Computed values

Calculations on a surface Hf atom (bonded to 6 O, and to F of the adsorbate; 0.9 Å below the adsorbate-free surface's top heavy atom; one of 2 alike) beside reacted hexafluorobutadiene (split into C4F5 (on Hf and O) and F (on Hf)) on bare (1̄11) surface of monoclinic HfO₂ (surface coverage 0.76 nm⁻²) with r²SCAN ΔSCF on r²SCAN+rVV10 geometries (remark: its lab check passed, but had no case like this; its calibration, in a metal, may not carry over; other products may be lower; less sure for a transition metal in a compound) yield a Hf 4f7/2 binding energy (referenced to the vacuum level of the adsorbate-free surface, calibrated to one measured line) of 21.73 eV.